Computed values

* Mo2NiRh (Pmm2), on the lattice of Mo2IrRh: HSE06 calculated E_gap 0.00 eV
* BaCaSe4Sr2 (P2/m), -2% [100] uniaxial strain: PBEsol volume 29.8 Å3/atom
* AlPd7 (Fm-3m): PBEsol E_f -0.33 eV/atom
* LiSe8 (P-1): r²SCAN+D3(BJ) compression modulus 15 GPa